crystal  space group  case  method  remark  hole mass (harmonic mean over directions) [m_e]
NaInTiF6  P312  -  HISS  doubtful  1.967
Zn6S3Te2Se  C2, No. 5  -  LDA  -  0.247
B6NP5  Pmm2  -  v2-sregTM  -  0.289
GaAlCu2O4  P-6m2, No. 187  2/2 superlattice  PBEsol  doubtful  1.745